First-principles data

Formula  Symmetry  Functional  Density by the RPA [g/cm³]
Ba2BiSbO6  Fm-3m  derived from the RPA on the volume (on r2SCAN's orbitals)  7.43
orthorhombic BeSi₂O₅  Ccc2, No. 37  derived from the RPA on the volume (on r2SCAN's orbitals)  2.60
orthorhombic Co₃Ge  Cmcm, No. 63  derived from the RPA on the volume (on r2SCAN's orbitals)  9.18
Fe2Co13  P-1  derived from the RPA on the volume (on r2SCAN's orbitals)  8.72